formula	space group	system	theory	remark	result	lab value
Mg2ZnCd2S5	Imm2	-	PET-OMAD-S+D3(BJ) (machine-learned potential)	-	cell volume per atom 22 Å^3/atom	-
monoclinic Ge<sub>4</sub>S<sub>5</sub>Se<sub>3</sub>	#6	constrained to the Pt<sub>4</sub>S<sub>5</sub>Se<sub>3</sub> lattice	r2SCAN+D3(BJ)-ATM+SOC	-	electronic DOS in a window of about ±0.4 eV centered on the Fermi energy 0.130 states/eV per atom	-
LuCuSi	P63mc	+1% biaxial strain in the (0001) plane	r2SCAN	-	lattice strain perpendicular to the (0001) planes -1.492 %	-
ScAu2Sn	I4/mmm	-	PET-OMAD-S (machine-learned potential)	doubtful	min. optical phonon freq. at Γ (imag. as negative) 77.91 cm⁻¹	-
YScAg4	C2/m	-	PET-OMat-S (machine-learned potential)	-	min. optical phonon freq. at Γ (imag. as negative) 71.83 cm⁻¹	-
orthorhombic CaB<sub>2</sub>C<sub>2</sub>	#58	-	HSE06	-	theoretical E<sub>g</sub>^dir 1.036 eV	-
I	P2/c	+1% biaxial strain in the (001) plane	TASK	-	theoretical energy band gap 1.2 eV	unstrained I2 (orthorhombic): band gap 1.3 eV (approximate value)
MoPt2-type WPt<sub>2</sub>	-	8 GPa	rev-vdW-DF2	-	electronic DOS in a window of about ±0.2 eV centered on the Fermi energy 0.544 states/eV per atom; Fermi velocity averaged over the Fermi surface 5.782 10⁵ m/s	-